Computed values

* bare (110)-oriented copper surface, surface Cu atom (bonded to 7 Cu, and to C and Co of the adsorbate; 0.1 Å above the adsorbate-free surface's top heavy atom; one of 3 alike) beside the adsorbed product of the step CoCp(CO)2 → Co(C5H5)(CO)* + CO*, 0.93 nm⁻² coverage: RPBE ΔSCF on r²SCAN+rVV10 geometries (remark: its lab check passed, but had no case like this; the product may have lower forms) core-level Cu 2p3/2 binding energy (from the Fermi level, calibrated to one measured line) 932.66 eV, core-level Cu 2p3/2 binding-energy shift (relative to the substrate's own line) -0.15 eV